With PBEsol+DMFT, we obtain for the (110) surface of Pd$_{4}$Pt$_{4}$Fe in I4/mmm (11.6 Å film) a largest persistent d-electron local moment in the paramagnet of 2.957 μB and a maximum short-time (τ = 0) d-shell moment of 3.083 μB. Calculations on AlInCr$_{4}$C$_{2}$ in P$\bar{6}$m2 with PBEsol+DMFT yield a largest persistent d-electron local moment in the paramagnet of 0.414 μB, a maximum short-time (τ = 0) d-shell moment of 1.971 μB and a quasiparticle mass renormalization of 1.385. With PBEsol+DMFT, we obtain for RuCoCaP$_{2}$ in F222 a largest persistent d-electron local moment in the paramagnet of 0.142 μB, a maximum short-time (τ = 0) d-shell moment of 1.418 μB and a quasiparticle mass renormalization of 1.175. With PBEsol+DMFT, we obtain for the (110) surface of NbV4Mn5 in P4/mmm (4.1 Å film) a largest persistent d-electron local moment in the paramagnet of 1.457 μB, a maximum short-time (τ = 0) d-shell moment of 2.537 μB and a quasiparticle mass renormalization of 2.114. With PBEsol+DMFT, we obtain for an indium-on-copper substitution (InCu) in Ti$_{2}$CuTe$_{4}$ in I4$_{1}$/amd (1 in 4) a largest persistent d-electron local moment in the paramagnet of 0.534 μB and a maximum short-time (τ = 0) d-shell moment of 1.644 μB. With PBEsol+DMFT, we obtain for AlCuNiZr in P$\bar{6}$m2 a largest persistent d-electron local moment in the paramagnet of 0.066 μB and a maximum short-time (τ = 0) d-shell moment of 1.007 μB. Calculations on cobalt monoaluminide in P3m1 with PBEsol+DMFT yield a largest persistent d-electron local moment in the paramagnet of 0.738 μB, a maximum short-time (τ = 0) d-shell moment of 1.570 μB and a quasiparticle mass renormalization of 2.077. Calculations on a gallium-on-tin substitution (GaSn) in SnAgMn$_{2}$Se$_{4}$ in I$\bar{4}$2m (1 in 4) with PBEsol+DMFT yield a largest persistent d-electron local moment in the paramagnet of 4.305 μB and a maximum short-time (τ = 0) d-shell moment of 4.365 μB. With PBEsol+DMFT, we obtain for a rhodium-on-niobium substitution (RhNb) in niobium(II) oxide in Pm$\bar{3}$m (1 in 12) a largest persistent d-electron local moment in the paramagnet of 0.924 μB and a maximum short-time (τ = 0) d-shell moment of 1.582 μB. Calculations on a neutral vacancy on the iridium sublattice (VIr) in Al$_{3}$NiIr$_{2}$Y$_{3}$ in P31m (27-atom cell) with PBEsol+DMFT yield a largest persistent d-electron local moment in the paramagnet of 0.034 μB and a maximum short-time (τ = 0) d-shell moment of 1.002 μB. With PBEsol+DMFT, we obtain for a chlorine-on-carbon substitution (ClC) in trinickel carbide in R$\bar{3}$c (12.5% Cl) a largest persistent d-electron local moment in the paramagnet of 0.080 μB and a maximum short-time (τ = 0) d-shell moment of 1.054 μB. With PBEsol+DMFT, we obtain for a neutral Ca-on-Zn antisite in Ca2Rh3Zn in R-3m (24-atom cell) a largest persistent d-electron local moment in the paramagnet of 0.093 μB and a maximum short-time (τ = 0) d-shell moment of 1.074 μB. With PBEsol+DMFT, we obtain for a (100)-cut slab of MnScSi (about 8 Å thick (on the ordered crystal's own axes)) a largest persistent d-electron local moment in the paramagnet of 2.830 μB and a maximum short-time (τ = 0) d-shell moment of 3.133 μB. Calculations on a tin-on-chromium substitution (SnCr) (site 2 of 4) in MoWCr$_{2}$N$_{4}$ in P3m1 (25% Sn) with PBEsol+DMFT yield a largest persistent d-electron local moment in the paramagnet of 2.325 μB and a maximum short-time (τ = 0) d-shell moment of 2.728 μB. Calculations on the (001) surface of RuGeSi in P4/nmm (10.7 Å film) with PBEsol+DMFT yield a largest persistent d-electron local moment in the paramagnet of 0.066 μB, a maximum short-time (τ = 0) d-shell moment of 1.418 μB and a quasiparticle mass renormalization of 1.041. Calculations on a copper-on-manganese substitution (CuMn) in MnLiCsTe$_{2}$ in I$\bar{4}$m2 (1 in 5) with PBEsol+DMFT (remark: not the ground state) yield a largest persistent d-electron local moment in the paramagnet of 4.761 μB and a maximum short-time (τ = 0) d-shell moment of 4.788 μB.